Simulation summary

Within DFT-r2SCAN, FeInZrSe3 (Cmcm, no. 63) is found to have an average volume of iron atoms by Bader partitioning of 13.2 Å3, an average volume of indium atoms by Bader partitioning of 26.8 Å3, an average volume of zirconium atoms by Bader partitioning of 14.0 Å3 and an average volume of selenium atoms by Bader partitioning of 29.5 Å3. Within DFT-r2SCAN, MgRh6Ga5 (Immm, no. 71) is found to have an average volume of magnesium atoms by Bader partitioning of 4.8 Å3, an average volume of rhodium atoms by Bader partitioning of 17.2 Å3 and an average volume of gallium atoms by Bader partitioning of 11.1 Å3. LaSiAs3 (Pna2_1, no. 33) was studied in DFT-r2SCAN, where its average volume of lanthanum atoms by Bader partitioning equals 22.4 Å3, its average volume of silicon atoms by Bader partitioning equals 12.6 Å3 and its average volume of arsenic atoms by Bader partitioning equals 29.0 Å3. Within r2SCAN+rVV10, BaSnP2 (I-42d, no. 122) is found to have an average volume of barium atoms by Bader partitioning of 28.5 Å3, an average volume of tin atoms by Bader partitioning of 21.9 Å3 and an average volume of phosphorus atoms by Bader partitioning of 32.3 Å3. Within r2SCAN+rVV10, Sr2PtP (P21/m) is found to have an average volume of strontium atoms by Bader partitioning of 20.5 Å3, an average volume of platinum atoms by Bader partitioning of 33.6 Å3 and an average volume of phosphorus atoms by Bader partitioning of 29.4 Å3. ScIr4Sn6 (I-42m, no. 121) was studied in DFT-r2SCAN, where its average volume of scandium atoms by Bader partitioning equals 13.1 Å3, its average volume of iridium atoms by Bader partitioning equals 23.4 Å3 and its average volume of tin atoms by Bader partitioning equals 20.9 Å3. Ti12AlSn3 (Pmmm, no. 47) was studied in DFT-r2SCAN, where its average volume of titanium atoms by Bader partitioning equals 14.7 Å3, its average volume of aluminum atoms by Bader partitioning equals 23.6 Å3 and its average volume of tin atoms by Bader partitioning equals 28.9 Å3. EuFe4Al8 (I4/mmm, no. 139) was studied in DFT-r2SCAN, where its average volume of europium atoms by Bader partitioning equals 17.7 Å3, its average volume of iron atoms by Bader partitioning equals 19.4 Å3 and its average volume of aluminum atoms by Bader partitioning equals 12.4 Å3.